{"compound": "NaCl-type NaH(0 0 1) surface", "system": "21.6 Å film", "method": "r2SCAN meta-GGA", "calculated E_gap [eV]": 3.8}
{"compound": "PbSe", "space_group": "Cmcm", "system": "sheet, 2 layers", "method": "HSE06@PBE", "VBM depth below vacuum [eV]": 4.8}
{"compound": "CaCl2-type TiO2", "space_group": "Pnnm", "system": "H substituting for O, under -1.5% of biaxial strain in the (100) plane, 12.5% H", "method": "PBE+U", "total magnetization of the cell [μB]": 1, "maximum atom-resolved spin moment [μB]": 0.324}
{"compound": "Cu3Al2(1 0 0) surface", "space_group": "C2/m, monoclinic", "system": "10.6 Å film", "method": "DFT (PBEsol)", "DOS near E_F (about ±0.2 eV) [states/eV per atom]": 0.298}